Relaxed structures from a DFT study of CH4 adsorbed on Cu(100), with half a layer of Cl in fourfold hollows (c(2×2))

They can include metastable forms and reference structures, such as a clean host or a free molecule. Learned potentials proposed many of the starting structures, and made any amorphous part.

A slab (CCl8Cu64H4), relaxed in r2SCAN+rVV10 with the first 32 atoms held:
77
Lattice="10.07 0 0 0 10.07 0 0 0 24" pbc="T T F"
Cu 1.259 1.259 5
Cu 3.776 1.259 5
Cu 6.294 1.259 5
Cu 8.811 1.259 5
Cu 1.259 3.776 5
Cu 3.776 3.776 5
Cu 6.294 3.776 5
Cu 8.811 3.776 5
Cu 1.259 6.294 5
Cu 3.776 6.294 5
Cu 6.294 6.294 5
Cu 8.811 6.294 5
Cu 1.259 8.811 5
Cu 3.776 8.811 5
Cu 6.294 8.811 5
Cu 8.811 8.811 5
Cu 0 0 6.78
Cu 2.518 0 6.78
Cu 5.035 0 6.78
Cu 7.553 0 6.78
Cu 0 2.518 6.78
Cu 2.518 2.518 6.78
Cu 5.035 2.518 6.78
Cu 7.553 2.518 6.78
Cu 0 5.035 6.78
Cu 2.518 5.035 6.78
Cu 5.035 5.035 6.78
Cu 7.553 5.035 6.78
Cu 0 7.553 6.78
Cu 2.518 7.553 6.78
Cu 5.035 7.553 6.78
Cu 7.553 7.553 6.78
Cu 1.259 1.259 8.583
Cu 3.776 1.259 8.568
Cu 6.294 1.259 8.583
Cu 8.812 1.259 8.568
Cu 1.259 3.777 8.569
Cu 3.776 3.777 8.584
Cu 6.294 3.776 8.568
Cu 8.812 3.776 8.583
Cu 1.259 6.294 8.583
Cu 3.776 6.294 8.569
Cu 6.294 6.294 8.583
Cu 8.812 6.294 8.569
Cu 1.259 8.812 8.568
Cu 3.776 8.812 8.584
Cu 6.294 8.811 8.568
Cu 8.811 8.812 8.584
Cu 0 0 10.366
Cu 2.518 0.001 10.366
Cu 5.035 0 10.366
Cu 7.553 0 10.366
Cu 0.001 2.518 10.366
Cu 2.518 2.519 10.367
Cu 5.036 2.517 10.365
Cu 7.553 2.517 10.364
Cu 0.001 5.035 10.367
Cu 2.518 5.035 10.367
Cu 5.036 5.036 10.365
Cu 7.553 5.035 10.365
Cu 0 7.553 10.366
Cu 2.518 7.553 10.366
Cu 5.035 7.553 10.366
Cu 7.553 7.553 10.366
Cl 1.26 1.258 12.018
Cl 6.293 1.258 12.018
Cl 3.783 3.777 12.018
Cl 8.805 3.774 12.014
Cl 1.258 6.298 12.017
Cl 6.295 6.295 12.019
Cl 3.776 8.811 12.018
Cl 8.812 8.812 12.019
H 1.557 3.901 14.063
H 0.038 4.409 14.833
C 0.929 3.794 14.946
H 0.641 2.751 15.057
H 1.484 4.115 15.825

A slab (CCl8Cu64H4), relaxed in rev-vdW-DF2 with the first 32 atoms held:
77
Lattice="10.204 0 0 0 10.204 0 0 0 24.3192" pbc="T T F"
Cu 1.276 1.276 5.066
Cu 3.826 1.276 5.066
Cu 6.378 1.276 5.066
Cu 8.928 1.276 5.066
Cu 1.276 3.826 5.066
Cu 3.826 3.826 5.066
Cu 6.378 3.826 5.066
Cu 8.928 3.826 5.066
Cu 1.276 6.378 5.066
Cu 3.826 6.378 5.066
Cu 6.378 6.378 5.066
Cu 8.928 6.378 5.066
Cu 1.276 8.928 5.066
Cu 3.826 8.928 5.066
Cu 6.378 8.928 5.066
Cu 8.928 8.928 5.066
Cu 0 0 6.87
Cu 2.551 0 6.87
Cu 5.102 0 6.87
Cu 7.653 0 6.87
Cu 0 2.551 6.87
Cu 2.551 2.551 6.87
Cu 5.102 2.551 6.87
Cu 7.653 2.551 6.87
Cu 0 5.102 6.87
Cu 2.551 5.102 6.87
Cu 5.102 5.102 6.87
Cu 7.653 5.102 6.87
Cu 0 7.653 6.87
Cu 2.551 7.653 6.87
Cu 5.102 7.653 6.87
Cu 7.653 7.653 6.87
Cu 1.276 1.276 8.693
Cu 3.827 1.276 8.679
Cu 6.378 1.276 8.693
Cu 8.929 1.276 8.679
Cu 1.276 3.827 8.679
Cu 3.827 3.827 8.693
Cu 6.378 3.827 8.679
Cu 8.929 3.826 8.693
Cu 1.276 6.378 8.693
Cu 3.827 6.378 8.679
Cu 6.377 6.378 8.692
Cu 8.929 6.378 8.678
Cu 1.276 8.929 8.679
Cu 3.827 8.928 8.693
Cu 6.378 8.929 8.679
Cu 8.929 8.929 8.693
Cu 0 0 10.493
Cu 2.551 0 10.493
Cu 5.103 0 10.493
Cu 7.653 0 10.493
Cu 0 2.551 10.493
Cu 2.551 2.551 10.493
Cu 5.103 2.551 10.493
Cu 7.653 2.551 10.493
Cu 0 5.101 10.492
Cu 2.551 5.103 10.494
Cu 5.101 5.102 10.494
Cu 7.653 5.101 10.492
Cu 0 7.654 10.492
Cu 2.551 7.652 10.494
Cu 5.101 7.653 10.494
Cu 7.653 7.654 10.492
Cl 1.275 1.275 12.16
Cl 6.378 1.276 12.161
Cl 3.826 3.821 12.158
Cl 8.929 3.825 12.16
Cl 1.269 6.377 12.16
Cl 6.386 6.377 12.154
Cl 3.826 8.933 12.158
Cl 8.929 8.93 12.16
H 3.456 6.363 14.274
H 4.813 5.468 15.026
H 4.801 7.259 15.045
C 4.177 6.359 15.101
H 3.637 6.345 16.054

A slab (CCl8Cu64H4), relaxed in vdW-DF2 with the first 32 atoms held:
77
Lattice="10.6168 0 0 0 10.6168 0 0 0 25.3032" pbc="T T F"
Cu 1.327 1.327 5.271
Cu 3.981 1.327 5.271
Cu 6.636 1.327 5.271
Cu 9.289 1.327 5.271
Cu 1.327 3.981 5.271
Cu 3.981 3.981 5.271
Cu 6.636 3.981 5.271
Cu 9.289 3.981 5.271
Cu 1.327 6.636 5.271
Cu 3.981 6.636 5.271
Cu 6.636 6.636 5.271
Cu 9.289 6.636 5.271
Cu 1.327 9.289 5.271
Cu 3.981 9.289 5.271
Cu 6.636 9.289 5.271
Cu 9.289 9.289 5.271
Cu 0 0 7.148
Cu 2.655 0 7.148
Cu 5.308 0 7.148
Cu 7.963 0 7.148
Cu 0 2.655 7.148
Cu 2.655 2.655 7.148
Cu 5.308 2.655 7.148
Cu 7.963 2.655 7.148
Cu 0 5.308 7.148
Cu 2.655 5.308 7.148
Cu 5.308 5.308 7.148
Cu 7.963 5.308 7.148
Cu 0 7.963 7.148
Cu 2.655 7.963 7.148
Cu 5.308 7.963 7.148
Cu 7.963 7.963 7.148
Cu 1.327 1.327 9.043
Cu 3.982 1.327 9.04
Cu 6.636 1.327 9.043
Cu 9.29 1.327 9.04
Cu 1.328 3.981 9.04
Cu 3.981 3.981 9.042
Cu 6.636 3.981 9.04
Cu 9.29 3.982 9.043
Cu 1.328 6.636 9.042
Cu 3.982 6.635 9.04
Cu 6.635 6.636 9.041
Cu 9.29 6.636 9.039
Cu 1.328 9.29 9.04
Cu 3.981 9.29 9.042
Cu 6.636 9.29 9.04
Cu 9.29 9.29 9.043
Cu 0.001 0.001 10.905
Cu 5.309 0 10.905
Cu 7.964 -0.001 10.905
Cu 0.002 2.652 10.905
Cu 2.654 2.655 10.905
Cu 5.311 2.653 10.905
Cu 7.963 2.654 10.905
Cu 0 5.307 10.904
Cu 2.656 5.309 10.905
Cu 5.307 5.31 10.905
Cu 7.965 5.306 10.903
Cu 0.001 7.963 10.904
Cu 2.655 7.961 10.905
Cu 5.309 7.96 10.905
Cu 7.963 7.964 10.903
Cu 2.656 10.615 10.905
Cl 1.344 1.316 12.65
Cl 3.991 3.971 12.647
Cl 9.301 3.961 12.65
Cl 1.319 6.625 12.649
Cl 6.667 6.625 12.643
Cl 3.991 9.278 12.648
Cl 9.3 9.29 12.649
Cl 6.639 1.317 12.65
H 3.408 6.603 14.847
H 4.87 5.718 15.343
H 4.865 7.498 15.34
C 4.264 6.606 15.521
H 3.913 6.607 16.552
